crystal  symmetry  case  theory  remark  result
MnTa2S4Se2  P3m1  -  MS-PBEl  not the ground state  density of states within about 0.4 eV of the Fermi level 0.530 states/eV per atom; spin polarisation near the Fermi level 6.32 %; largest spin moment on one atom 3.192 μB
Pt2Pd3Cu  P4/mmm  neutral N(i), 54-atom cell  PBEsol  -  density of states within about 0.4 eV of the Fermi level 1.218 states/eV per atom